Simulation summary

Formula & Symmetry & Method & Result \\
\hline
cubic AlCuPtRu & #216 & MACE-MPA-0 (machine-learned potential) & elastic constant C11 152.5 GPa; elastic constant C12 195.4 GPa; elastic constant C44 70.79 GPa \\
HfMoSi & P-62m & PET-OMat-S (machine-learned potential) & lowest zone-center optical phonon frequency (negative if imaginary) 90.83 1/cm \\